Calculated properties

Na$_3$Ba$_3$Sb$_2$Bi (No. 189) by HSE06 -> effective mass of electrons 0.15 m_e